{"formula": "AlAsIn3N2P", "sg": "Pm, monoclinic", "xc": "DFT-LDA", "remark": "doubtful: it includes the strain energy of another functional's geometry", "energy of mixing ΔE_mix (reference states: In4N2PAs and Al4N2PAs, both in space group Pmm2) [meV atom⁻¹]": 17.59}
{"formula": "C2SnZr", "sg": "P3m1, trigonal", "xc": "SCAN+rVV10", "enthalpy of formation [eV/atom]": 0.21}
{"formula": "HfS4V", "sg": "P2/m, monoclinic", "xc": "rVV10", "wavenumber of the lowest-lying optical phonon at the Brillouin zone centre (negative if imaginary) [1/cm]": 39.96}
{"formula": "Cd2SSe3Zn2", "sg": "P3m1, trigonal", "xc": "DFT (PBEsol)", "volume per atom [Å³ per atom]": 24.4}
{"formula": "GeSbSe3", "sg": "R-3, rhombohedral", "xc": "r2SCAN+rVV10", "m_h* (harmonic average over directions) [m₀]": 0.355}
{"formula": "Ir3Ru", "sg": "Pmmm, orthorhombic", "xc": "HSE06 hybrid DFT", "calculated energy band gap [eV]": 0.00}
{"formula": "AsBiCd2KNa", "sg": "Imm2, orthorhombic", "xc": "r2SCAN meta-GGA", "volume per atom [Å³ per atom]": 29.1}
{"formula": "hexagonal diamond Si", "sg": "P63/mmc", "case": "-1% uniaxial strain along [0001]", "xc": "WC", "strain energy per atom [meV atom⁻¹]": 1.245, "uniaxial stress (+ tensile, − compressive) [GPa]": -1.980}